Calculations on gaseous Ru(C4H6) (name: (butadiene)ruthenium) with binary-encounter-Bethe (BEB) theory on G0W0 levels//ωB97X-D3(BJ) (remark: not checked against measurements) yield a maximum total ionisation cross section by electron impact of 20.2 Å² and an electron ionization (EI) cross-section peak energy of 66 eV.
With binary-encounter-Bethe (BEB) theory on G0W0 levels//ωB97X-D3(BJ), we obtain for gaseous ZnMe2(py) (name: dimethyl(pyridine)zinc) (remark: this method missed its lab check) a maximum total ionisation cross section by electron impact of 22.5 Å².
With binary-encounter-Bethe (BEB) theory on Hartree-Fock orbitals with an ωB97M-V threshold, we obtain for gaseous MoCl5(NiPr2) (name: pentachloro(diisopropylamido)molybdenum) (remark: not checked against measurements; its ionization threshold is unsure; spin-contaminated) a maximum total ionisation cross section by electron impact of 35.4 Å² and an electron ionization (EI) cross-section peak energy of 76 eV.
Calculations on gaseous SiOCl2 (name: dichlorooxosilicon) with binary-encounter-Bethe (BEB) theory on G0W0 levels//ωB97X-D3(BJ) (remark: this method missed its lab check) yield a maximum total ionisation cross section by electron impact of 10.5 Å².